Simulation summary

Y4CoInGe4 [C2/m]
functional: r²SCAN
formation energy: -0.82 eV atom⁻¹